Task: estimate the PBEsol result for cubic Mg$_{3}$CTe [Pm$\bar{3}$m, no. 221] (-0.8% isotropic strain within the (001) plane).
Answer: density 4.022 g/cm³, mean nearest-neighbor separation 2.401 angstrom, smallest first-neighbour distance of tellurium 3.128 angstrom, maximum first-shell Te–neighbour separation r$_{max}$ 3.149 angstrom and out-of-plane strain normal to (001) 0.527 %

Q: What does PBEsol give for Sn3GeO8 [P2] (+2% uniaxial strain along [010])?
A: The strain energy is 2.493 meV/atom and the uniaxial stress (tension positive) is 3.744 GPa.